Relaxed structures from a DFT study of CH2CCC adsorbed on Co/Si-terminated CoSi2(110)

They can include metastable forms and reference structures, such as a clean host or a free molecule. Learned potentials proposed many of the starting structures, and made any amorphous part.

A slab (C4Co30H2Si60), relaxed in rev-vdW-DF2 with the first 54 atoms held:
96
Lattice="11.3475 0 0 -3.7825 10.6985 0 0 0 22.5" pbc="T T F"
Co 0 0 6
Si 6.935 0.446 6
Si 9.456 1.337 6
Co 5.043 1.783 6
Si 0.63 2.229 6
Si 3.152 3.12 6
Co -1.261 3.566 6
Si 5.674 4.012 6
Si 8.195 4.904 6
Co 3.783 5.349 6
Si -0.63 5.795 6
Si 1.891 6.687 6
Co -2.522 7.132 6
Si 4.413 7.578 6
Si 6.935 8.47 6
Co 2.522 8.915 6
Si -1.891 9.361 6
Si 0.63 10.253 6
Si 1.261 0.446 7.891
Co 8.195 0.892 7.891
Si 3.783 1.337 7.891
Si 6.304 2.229 7.891
Co 1.891 2.675 7.891
Si 8.826 3.12 7.891
Si 0 4.012 7.891
Co 6.935 4.458 7.891
Si 2.522 4.904 7.891
Si 5.043 5.795 7.891
Co 0.63 6.241 7.891
Si 7.565 6.687 7.891
Si -1.261 7.578 7.891
Co 5.674 8.024 7.891
Si 1.261 8.47 7.891
Si 3.782 9.361 7.891
Co -0.63 9.807 7.891
Si 6.304 10.253 7.891
Co 0 0 9.783
Si 6.935 0.446 9.783
Si 9.456 1.337 9.783
Co 5.043 1.783 9.783
Si 0.63 2.229 9.783
Si 3.152 3.12 9.783
Co -1.261 3.566 9.783
Si 5.674 4.012 9.783
Si 8.195 4.904 9.783
Co 3.783 5.349 9.783
Si -0.63 5.795 9.783
Si 1.891 6.687 9.783
Co -2.522 7.132 9.783
Si 4.413 7.578 9.783
Si 6.935 8.47 9.783
Co 2.522 8.915 9.783
Si -1.891 9.361 9.783
Si 0.63 10.253 9.783
Co 1.917 2.693 11.624
Si 0.026 4.027 11.645
Co 0.582 6.273 11.601
Co 5.686 7.986 11.643
Co -0.619 9.813 11.611
Si 1.275 0.453 11.684
Co 8.208 0.867 11.688
Si 3.792 1.343 11.688
Si 6.319 2.214 11.659
Si 8.847 3.093 11.666
Si 2.501 4.95 11.701
Si 5.011 5.796 11.674
Si 7.612 6.71 11.749
Si 1.275 8.48 11.704
Si 3.774 9.342 11.677
Si 6.343 10.245 11.692
Co 6.951 4.472 11.787
Si -1.31 7.609 11.754
Si 6.856 0.43 13.505
Si 9.572 1.375 13.478
Co 5.031 1.812 13.537
Si 0.701 2.226 13.55
Co -1.173 3.577 13.498
Si 5.56 4.006 13.522
Si 8.355 4.884 13.541
Si 6.861 8.541 13.518
Si 0.627 10.251 13.549
Si 3.117 3.172 13.558
Co 3.719 5.498 13.629
Si -0.579 5.832 13.557
Si 1.753 6.687 13.564
Si 4.477 7.699 13.579
Co 2.537 8.886 13.575
Si -1.751 9.427 13.582
Co -3.712 10.683 13.577
Co -2.524 7.27 13.74
C 5.265 5.629 14.677
C 7.819 5.988 15.031
C 6.435 5.974 15.053
C 8.792 6.708 15.766
H -1.61 6.229 16.025
H 8.458 7.481 16.463

A slab (C4Co30H2Si60), relaxed in rev-vdW-DF2 with the first 54 atoms held:
96
Lattice="11.3475 0 0 -3.7825 10.6985 0 0 0 22.5" pbc="T T F"
Co 0 0 6
Si 6.935 0.446 6
Si 9.456 1.337 6
Co 5.043 1.783 6
Si 0.63 2.229 6
Si 3.152 3.12 6
Co -1.261 3.566 6
Si 5.674 4.012 6
Si 8.195 4.904 6
Co 3.783 5.349 6
Si -0.63 5.795 6
Si 1.891 6.687 6
Co -2.522 7.132 6
Si 4.413 7.578 6
Si 6.935 8.47 6
Co 2.522 8.915 6
Si -1.891 9.361 6
Si 0.63 10.253 6
Si 1.261 0.446 7.891
Co 8.195 0.892 7.891
Si 3.783 1.337 7.891
Si 6.304 2.229 7.891
Co 1.891 2.675 7.891
Si 8.826 3.12 7.891
Si 0 4.012 7.891
Co 6.935 4.458 7.891
Si 2.522 4.904 7.891
Si 5.043 5.795 7.891
Co 0.63 6.241 7.891
Si 7.565 6.687 7.891
Si -1.261 7.578 7.891
Co 5.674 8.024 7.891
Si 1.261 8.47 7.891
Si 3.782 9.361 7.891
Co -0.63 9.807 7.891
Si 6.304 10.253 7.891
Co 0 0 9.783
Si 6.935 0.446 9.783
Si 9.456 1.337 9.783
Co 5.043 1.783 9.783
Si 0.63 2.229 9.783
Si 3.152 3.12 9.783
Co -1.261 3.566 9.783
Si 5.674 4.012 9.783
Si 8.195 4.904 9.783
Co 3.783 5.349 9.783
Si -0.63 5.795 9.783
Si 1.891 6.687 9.783
Co -2.522 7.132 9.783
Si 4.413 7.578 9.783
Si 6.935 8.47 9.783
Co 2.522 8.915 9.783
Si -1.891 9.361 9.783
Si 0.63 10.253 9.783
Co 8.219 0.917 11.618
Co 6.936 4.466 11.608
Co 5.655 7.998 11.61
Si 1.251 0.431 11.66
Si 3.805 1.328 11.662
Si 6.314 2.236 11.676
Co 1.869 2.68 11.711
Si 8.839 3.145 11.716
Si -0.03 4.007 11.676
Si 2.566 4.921 11.732
Si 5.026 5.767 11.747
Si 7.565 6.693 11.694
Si -1.276 7.591 11.666
Si 1.278 8.495 11.672
Si 3.802 9.386 11.658
Co -0.631 9.811 11.69
Si 6.298 10.236 11.682
Co 0.669 6.24 11.765
Si 3.284 3.081 13.398
Si -0.751 5.838 13.44
Co 11.32 0.014 13.537
Si 7.014 0.469 13.548
Co 2.588 8.938 13.524
Si -1.98 9.346 13.493
Si 0.74 10.28 13.476
Si 9.42 1.357 13.562
Co 5.097 1.797 13.554
Si 0.612 2.183 13.568
Si 5.796 4.035 13.582
Si 8.127 4.886 13.561
Si 1.925 6.784 13.602
Co 8.792 7.142 13.564
Si 4.477 7.589 13.556
Si 6.859 8.475 13.556
Co -1.281 3.642 13.661
Co 3.867 5.279 13.737
C 0.367 3.763 14.671
C 1.343 4.503 15.025
C 2.278 5.527 15.027
C 3.486 5.676 15.763
H 3.819 6.677 16.043
H 3.796 4.877 16.441

A slab (C4Co30H2Si60), relaxed in rev-vdW-DF2 with the first 54 atoms held:
96
Lattice="11.3475 0 0 -3.7825 10.6985 0 0 0 22.5" pbc="T T F"
Co 0 0 6
Si 6.935 0.446 6
Si 9.456 1.337 6
Co 5.043 1.783 6
Si 0.63 2.229 6
Si 3.152 3.12 6
Co -1.261 3.566 6
Si 5.674 4.012 6
Si 8.195 4.904 6
Co 3.783 5.349 6
Si -0.63 5.795 6
Si 1.891 6.687 6
Co -2.522 7.132 6
Si 4.413 7.578 6
Si 6.935 8.47 6
Co 2.522 8.915 6
Si -1.891 9.361 6
Si 0.63 10.253 6
Si 1.261 0.446 7.891
Co 8.195 0.892 7.891
Si 3.783 1.337 7.891
Si 6.304 2.229 7.891
Co 1.891 2.675 7.891
Si 8.826 3.12 7.891
Si 0 4.012 7.891
Co 6.935 4.458 7.891
Si 2.522 4.904 7.891
Si 5.043 5.795 7.891
Co 0.63 6.241 7.891
Si 7.565 6.687 7.891
Si -1.261 7.578 7.891
Co 5.674 8.024 7.891
Si 1.261 8.47 7.891
Si 3.782 9.361 7.891
Co -0.63 9.807 7.891
Si 6.304 10.253 7.891
Co 0 0 9.783
Si 6.935 0.446 9.783
Si 9.456 1.337 9.783
Co 5.043 1.783 9.783
Si 0.63 2.229 9.783
Si 3.152 3.12 9.783
Co -1.261 3.566 9.783
Si 5.674 4.012 9.783
Si 8.195 4.904 9.783
Co 3.783 5.349 9.783
Si -0.63 5.795 9.783
Si 1.891 6.687 9.783
Co -2.522 7.132 9.783
Si 4.413 7.578 9.783
Si 6.935 8.47 9.783
Co 2.522 8.915 9.783
Si -1.891 9.361 9.783
Si 0.63 10.253 9.783
Si 1.259 0.414 11.644
Co 8.203 0.93 11.645
Co 6.957 4.45 11.623
Co 5.659 8.013 11.608
Si 3.791 1.336 11.673
Si 6.282 2.243 11.69
Co 1.885 2.651 11.686
Si 8.865 3.147 11.731
Si -0.01 4.017 11.669
Si 5.055 5.781 11.695
Co 0.683 6.237 11.732
Si 7.569 6.692 11.694
Si -1.265 7.57 11.673
Si 1.282 8.495 11.678
Si 3.784 9.393 11.669
Co -0.626 9.801 11.682
Si 6.276 10.244 11.659
Si 2.584 4.911 11.752
Si 6.922 0.497 13.534
Si 0.566 2.111 13.473
Si 8.166 4.878 13.549
Si -0.655 5.868 13.513
Si 4.448 7.654 13.527
Si 6.895 8.453 13.543
Co 2.549 8.954 13.542
Si -1.985 9.336 13.479
Si 0.692 10.306 13.504
Co 7.505 10.676 13.5
Si 9.412 1.391 13.573
Co 5.008 1.848 13.562
Si 3.086 3.148 13.613
Si 5.738 4.058 13.566
Co 8.812 7.114 13.562
Co -1.198 3.677 13.695
Co 3.93 5.425 13.664
Si 1.835 6.793 13.682
C 0.522 3.7 14.546
C 1.761 4.155 14.776
C 2.337 5.477 14.973
C 3.514 5.674 15.724
H 3.795 6.679 16.042
H 3.891 4.86 16.351

A slab (C4Co30H2Si60), relaxed in rev-vdW-DF2 with the first 54 atoms held:
96
Lattice="11.3475 0 0 -3.7825 10.6985 0 0 0 22.5" pbc="T T F"
Co 0 0 6
Si 6.935 0.446 6
Si 9.456 1.337 6
Co 5.043 1.783 6
Si 0.63 2.229 6
Si 3.152 3.12 6
Co -1.261 3.566 6
Si 5.674 4.012 6
Si 8.195 4.904 6
Co 3.783 5.349 6
Si -0.63 5.795 6
Si 1.891 6.687 6
Co -2.522 7.132 6
Si 4.413 7.578 6
Si 6.935 8.47 6
Co 2.522 8.915 6
Si -1.891 9.361 6
Si 0.63 10.253 6
Si 1.261 0.446 7.891
Co 8.195 0.892 7.891
Si 3.783 1.337 7.891
Si 6.304 2.229 7.891
Co 1.891 2.675 7.891
Si 8.826 3.12 7.891
Si 0 4.012 7.891
Co 6.935 4.458 7.891
Si 2.522 4.904 7.891
Si 5.043 5.795 7.891
Co 0.63 6.241 7.891
Si 7.565 6.687 7.891
Si -1.261 7.578 7.891
Co 5.674 8.024 7.891
Si 1.261 8.47 7.891
Si 3.782 9.361 7.891
Co -0.63 9.807 7.891
Si 6.304 10.253 7.891
Co 0 0 9.783
Si 6.935 0.446 9.783
Si 9.456 1.337 9.783
Co 5.043 1.783 9.783
Si 0.63 2.229 9.783
Si 3.152 3.12 9.783
Co -1.261 3.566 9.783
Si 5.674 4.012 9.783
Si 8.195 4.904 9.783
Co 3.783 5.349 9.783
Si -0.63 5.795 9.783
Si 1.891 6.687 9.783
Co -2.522 7.132 9.783
Si 4.413 7.578 9.783
Si 6.935 8.47 9.783
Co 2.522 8.915 9.783
Si -1.891 9.361 9.783
Si 0.63 10.253 9.783
Co 8.196 0.847 11.627
Si 6.343 2.233 11.646
Co 6.956 4.449 11.604
Co 5.663 8.034 11.625
Si 1.261 0.454 11.679
Si 3.787 1.386 11.665
Co 1.881 2.694 11.672
Si 8.838 3.092 11.686
Si -0.019 4.005 11.668
Si 2.533 4.912 11.671
Si 5.05 5.792 11.681
Co 0.59 6.261 11.69
Si 7.544 6.68 11.661
Si -1.311 7.589 11.701
Si 1.286 8.48 11.722
Co -0.594 9.836 11.74
Si 6.33 10.244 11.701
Si 3.743 9.329 11.763
Si 9.458 1.318 13.543
Co 5.13 1.878 13.501
Si 0.589 2.188 13.526
Si 3.223 3.146 13.479
Co -1.259 3.562 13.549
Si 1.952 6.612 13.456
Si 0.77 10.428 13.493
Si 7.004 0.47 13.569
Si 5.758 4.085 13.558
Si 8.16 4.839 13.564
Co 3.819 5.363 13.561
Co 8.734 7.05 13.6
Si 4.494 7.601 13.562
Si 6.922 8.422 13.565
Si -1.869 9.317 13.602
Co -3.758 10.66 13.559
Si -0.522 5.717 13.692
Co 2.52 8.795 13.739
C -0.993 7.321 14.574
C -0.489 8.54 14.792
C 0.749 9.256 14.951
C 1.857 9.047 15.785
H 2.494 9.882 16.082
H 1.867 8.187 16.462

A slab (C4Co30H2Si60), relaxed in rev-vdW-DF2 with the first 54 atoms held:
96
Lattice="11.3475 0 0 -3.7825 10.6985 0 0 0 22.5" pbc="T T F"
Co 0 0 6
Si 6.935 0.446 6
Si 9.456 1.337 6
Co 5.043 1.783 6
Si 0.63 2.229 6
Si 3.152 3.12 6
Co -1.261 3.566 6
Si 5.674 4.012 6
Si 8.195 4.904 6
Co 3.783 5.349 6
Si -0.63 5.795 6
Si 1.891 6.687 6
Co -2.522 7.132 6
Si 4.413 7.578 6
Si 6.935 8.47 6
Co 2.522 8.915 6
Si -1.891 9.361 6
Si 0.63 10.253 6
Si 1.261 0.446 7.891
Co 8.195 0.892 7.891
Si 3.783 1.337 7.891
Si 6.304 2.229 7.891
Co 1.891 2.675 7.891
Si 8.826 3.12 7.891
Si 0 4.012 7.891
Co 6.935 4.458 7.891
Si 2.522 4.904 7.891
Si 5.043 5.795 7.891
Co 0.63 6.241 7.891
Si 7.565 6.687 7.891
Si -1.261 7.578 7.891
Co 5.674 8.024 7.891
Si 1.261 8.47 7.891
Si 3.782 9.361 7.891
Co -0.63 9.807 7.891
Si 6.304 10.253 7.891
Co 0 0 9.783
Si 6.935 0.446 9.783
Si 9.456 1.337 9.783
Co 5.043 1.783 9.783
Si 0.63 2.229 9.783
Si 3.152 3.12 9.783
Co -1.261 3.566 9.783
Si 5.674 4.012 9.783
Si 8.195 4.904 9.783
Co 3.783 5.349 9.783
Si -0.63 5.795 9.783
Si 1.891 6.687 9.783
Co -2.522 7.132 9.783
Si 4.413 7.578 9.783
Si 6.935 8.47 9.783
Co 2.522 8.915 9.783
Si -1.891 9.361 9.783
Si 0.63 10.253 9.783
Co 0.61 6.242 11.608
Co -0.614 9.831 11.593
Si 1.258 0.414 11.696
Co 8.21 0.878 11.688
Si 3.809 1.349 11.693
Si 6.321 2.237 11.659
Co 1.914 2.66 11.659
Si 8.854 3.096 11.675
Si 0.024 4.003 11.653
Si 2.513 4.92 11.696
Si 5.033 5.773 11.664
Si -1.265 7.609 11.701
Co 5.663 8.008 11.662
Si 1.257 8.473 11.691
Si 3.755 9.375 11.654
Si 6.325 10.229 11.681
Co 6.971 4.482 11.752
Si 7.621 6.722 11.754
Si 4.297 7.644 13.426
Si 6.86 0.444 13.502
Si 9.576 1.306 13.512
Co 5.054 1.852 13.544
Si 0.646 2.114 13.53
Si 3.156 3.199 13.525
Co -1.184 3.535 13.514
Si -0.595 5.797 13.528
Si 0.61 10.304 13.544
Si 5.699 4.037 13.641
Si 8.319 4.851 13.613
Co 3.755 5.476 13.629
Si 1.786 6.682 13.563
Co 2.485 8.924 13.552
Si -1.702 9.429 13.589
Co 7.595 10.52 13.581
Co -2.401 7.28 13.668
Si 6.738 8.308 13.696
C 5.413 5.755 14.494
C 6.453 6.579 14.749
C 7.825 6.122 14.951
C 8.795 6.785 15.722
H -1.651 6.26 16.039
H 8.492 7.62 16.361
